{"formula": "IrCo5Al6", "sg": "Cmmm", "case": "(010) surface, 12.1 Å film", "xc": "DFT (r2SCAN)", "work function [eV]": 4.9}